First-principles data

formula; case; method; remark; quadrupole coupling C_Q of ⁷¹Ga [MHz]
amorphous InGaZnO4 of low density (5.53 g/cm³); "Ga atom (bonded to 4 O; 2.89 Å from the defect) at an O vacancy (charge +2; the missing O was bonded to 2 Ga and 2 Zn; nearest metals Zn at 2.1 Å, Ga at 2.3 Å, Ga at 2.4 Å, Zn at 2.4 Å and Ga at 2.9 Å)"; HSE06 on r²SCAN geometries; "such values missed their lab check; a learned potential made the glass"; -21.3